## cubic yttrium oxide, arsenic in an interstitial position, chemical potentials referenced to the elemental phases
HSE06 results
remark: a lower state may be missing; not checked against measurements
midgap formation energy: 4.38 eV
energetically most favorable charge state, Fermi level halfway between VBM and CBM: 3 e
formation energy at the VBM for charge state +3: -4.11 eV
formation energy at the VBM for charge state +1: 1.69 eV
formation energy at the VBM for charge state -1: 8.70 eV
formation energy at the VBM for charge state -3: 16.77 eV

## rhombohedral BaTiO3 (R3m), Ge on Ba's site, with the pure elements as reservoirs
r2SCAN with HSE06 band edges results
remark: not checked against measurements
midgap formation energy: 5.29 eV
energetically most favorable charge state, Fermi level halfway between VBM and CBM: 0.00 e